Calculated properties

| compound | symmetry | case | method | remark | result |
|---|---|---|---|---|---|
| HfZrO₄ (hafnium zirconate) | Cmmm | yttrium dopant on a hafnium site (Y(Hf)) | DD-RSH-CAM | a lower state may be missing; the carriers may be the host's own; a charge may not be stable; a further charge may be stable; this method missed its lab check | most positive stable charge state 1 e |
| wurtzite ZnO | P63mc | C on Zn's site | DD-RSH-CAM | a further charge may be stable | most positive stable charge state 2 e; lowest thermodynamically stable charge state 0.00 e |
| low quartz (silicon(IV) oxide) | - | palladium interstitial defect (Pdᵢ) | DD-RSH-CAM | a lower state may be missing; this method missed its lab check | most positive stable charge state 2 e; lowest thermodynamically stable charge state -2 e |
| Ge4Se3S | P-1 | Cl on S's site, an ordered alloy | DD-RSH-CAM | a further charge may be stable; this method missed its lab check | most positive stable charge state 1 e; lowest thermodynamically stable charge state 0.00 e |
| Al₇GaN₈ | Cm | boron dopant on an aluminum site (B(Al)), ordered alloy, Wyckoff position 4b, coordinated by 4 N at an average distance of 1.89 Å | HSE06 hybrid DFT | a charge may not be stable | most positive stable charge state 2 e; lowest thermodynamically stable charge state 0.00 e |
| zinc blende gallium monophosphide | F4̄3m | titanium interstitial defect (Tiᵢ) | r2SCAN with HSE06 band edges | a lower state may be missing; a charge may not be stable | most positive stable charge state 3 e; lowest thermodynamically stable charge state -1 e |
| YAG (Y3Al5O12) | Ia-3d | La on Al's site, on the 16a site with 6 O neighbours at a mean 1.92 Å | r2SCAN with HSE06 band edges | a further charge may be stable | most positive stable charge state 1 e; lowest thermodynamically stable charge state 0.00 e |
| cadmoselite (cadmium(II) selenide) | - | sodium dopant on a cadmium site (Na(Cd)) | HSE06 hybrid DFT | a charge may not be stable; not checked against measurements | most positive stable charge state 1 e |
| fluorite ceric oxide | - | arsenic interstitial defect (Asᵢ) | HSE06 hybrid DFT | a lower state may be missing; a further charge may be stable; this method missed its lab check | most positive stable charge state 5 e; lowest thermodynamically stable charge state -1 e |
| α-germanium(II) selenide | Pnma | magnesium dopant on a germanium site (Mg(Ge)) | r2SCAN+rVV10 with HSE06 band edges | a charge may not be stable; the carriers may be the host's own; a further charge may be stable | most positive stable charge state 0.00 e |
| Si₂ON₂ (disilicon dinitride oxide) | Cmc2₁ | erbium dopant on a silicon site (Er(Si)) | HSE06 hybrid DFT | the carriers may be the host's own; a charge may not be stable; not checked against measurements | most positive stable charge state 3 e |
| 4H-carborundum | - | oxygen dopant on a carbon site (O(C)), substitutional site 2b, coordination number 4 with Si ligands, mean bond length at the site 1.88 Å | r2SCAN with HSE06 band edges | a further charge may be stable | most positive stable charge state 2 e; lowest thermodynamically stable charge state 0.00 e |
| α-molybdenum(IV) telluride | - | tin dopant on a tellurium site (Sn(Te)) | HSE06 hybrid DFT | - | most positive stable charge state 0.00 e |
| zinc-blende AlAs | F-43m | Cl on As's site | DD-RSH-CAM | - | most positive stable charge state 2 e; lowest thermodynamically stable charge state 0.00 e |
| Al₇ScN₈ | Cm | tin dopant on an aluminum site (Sn(Al)), atomically ordered alloy, substitution at the 2a Wyckoff site, 4 neighbouring N atoms, average site–N distance 1.91 Å | r2SCAN with HSE06 band edges | this method missed its lab check | most positive stable charge state 1 e |
| α-Ga2O3 | R-3c | Pb on Ga's site | DD-RSH-CAM | a further charge may be stable; this method missed its lab check | most positive stable charge state 1 e; lowest thermodynamically stable charge state -1 e |